First-principles data

Compound; System; Method; Remark; Desorption energy of the gaseous product [eV]
hydroxylated α-Al2O3(0001), with 15.3 bridging OH per nm²; reaction O-H* + As(NMe2)3 → O-As(NMe2)2* + HNMe2 (first ligand exchange), 1.37 nm² supercell; HSE06-D3(BJ)//r2SCAN+rVV10; "not checked against measurements; includes a rearrangement after desorption"; -0.99
hydroxylated m-HfO2(-111) (2.3 terminal OH nm⁻², 2.3 bridging OH nm⁻²); reaction O-H* + SiH(NMe2)3 → O-SiH(NMe2)2* + HNMe2 (first ligand exchange), 1.31 nm² supercell; HSE06-D3(BJ)//r2SCAN+rVV10; "not checked against measurements; includes a rearrangement after desorption; other bonds change too; the by-product is still bonded"; -0.17
β-Si3N4(0001) functionalized with 6.0 NH2 and 6.0 NH per square nanometer; reaction N-H* + SiBr4 → N-SiBr3* + HBr (first ligand exchange), 1.50 nm² supercell; rev-vdW-DF2//r2SCAN+rVV10; "not checked against measurements; includes a rearrangement after desorption"; -0.15
hydroxylated α-cristobalite SiO2(101) with 4.9 single silanols per nm²; "reaction O-V(NMe2)3* → O-V(NMe2)(NMeCH2)* + HNMe2 (hydrogen transfer between ligands; following O-H* + V(NMe2)4 → O-V(NMe2)3* + HNMe2; the grafted V is bonded to one O of the surface), 1.63 nm² surface cell"; r2SCAN+rVV10; "not checked against measurements; the reference surface isn't in its lowest form"; 0.96